BaGe4O9 [P321]
functional: DFT (r2SCAN)
thermal pressure at 300 K (a): 1.5 MPa/K
thermal pressure at 300 K (b): 1.5 MPa/K
thermal pressure at 300 K (c): 1.6 MPa/K

CaAl2O(BO3)2 [R-3c]
functional: DFT (r2SCAN)
thermal pressure at 300 K (a): -0.10 MPa/K
thermal pressure at 300 K (b): -0.10 MPa/K
thermal pressure at 300 K (c): 0.10 MPa/K

CrB-type scandium monosilicide
functional: DFT (r2SCAN)
thermal pressure at 300 K (a): 2.7 MPa/K
thermal pressure at 300 K (b): 3.0 MPa/K
thermal pressure at 300 K (c): 3.1 MPa/K

AISe [R-3m]
functional: DFT (r2SCAN)
thermal pressure at 300 K (a): 4.3 MPa/K
thermal pressure at 300 K (b): 4.3 MPa/K
thermal pressure at 300 K (c): 4.7 MPa/K